Simulation summary

- Cd4STe3 (space group R3m, #160): r2SCAN E_form -0.59 eV/atom
- Ba2H3Br (space group P-3m1, #164), +4.5% [11-20]/[1-100] shear strain: PBEsol ε_s 11.1
- Y3Ru2In (space group P4/mmm, #123): PBEsol bulk modulus B 92 GPa
- Na2AgSn (space group F-43m, #216): r2SCAN volume per atom 22.1 Å³/atom